Simulation summary

TiTeF8 (P21)
functional: r2SCAN+rVV10
mean atomic volume: 14.2 Å3/atom

Li2Si2O5·10H2O (Cc)
functional: r2SCAN+rVV10
mean atomic volume: 9.3 Å3/atom

LiSc₂TaN₄ (Pbca, No. 61)
functional: r2SCAN
density ρ: 6.23 g/cc
atomization energy per atom: 6.29 eV per atom

NaSrNbVO6 (I4122), double counting: following, bands: pbesol, kelvin: 600
functional: PBEsol+DMFT at 600 K
share of the density of states projected onto magnetic ions at the poorer gap edge in dynamical mean-field theory (0 if there is no gap or a wide band sets it): 0.00 %

CdOI₂ (P1̄, No. 2)
functional: r2SCAN+rVV10
net spin moment: 0.00 μ_B/atom

NaBiMgIrO₆ (R3, No. 146)
functional: HSE06
computed lowest direct bandgap: 1.39 eV
density ρ: 7.55 g/cc

Mg₁₉SiO₂N₁₀ (P6₃/mmc, No. 194)
functional: r2SCAN
formation enthalpy: -1.02 eV per atom

Sr₃MoTe₅ (P1̄, No. 2)
functional: r2SCAN
formation enthalpy: -1.41 eV per atom

Li₃Mg(CO₃)(PO₄) (P1̄, No. 2)
functional: HSE06
Young's modulus E from the HSE06 hybrid functional: 101 GPa
modulus of rigidity from HSE06: 39 GPa
HSE06 bulk modulus: 75 GPa
specific Young's modulus: 39.9 GPa cm³/g

MnZrSe3 (P4/nmm)
functional: r2SCAN+rVV10
formation enthalpy: -1.07 eV per atom

TaCoSi2 (P1)
functional: r2SCAN
remark: the magnetic order is undecided
net spin moment: 0.00 μ_B/atom

Ca₂FeNbO₆ (P1, No. 1)
functional: HSE06
computed bandgap energy: 2.55 eV